## Cu diffusion along the Σ3 (112)[1-10] symmetric tilt grain boundary in fcc Rh
r²SCAN results
remark: this method missed its lab check
excess energy of Cu on a substitutional site over the most favorable Cu configuration there: 0.00 eV
energy of substitutional Cu paired with an Rh-site vacancy, relative to the lowest-energy Cu state there: 1.52 eV
energy of the Cu interstitial/interstitialcy relative to the lowest-energy Cu configuration there: 1.76 eV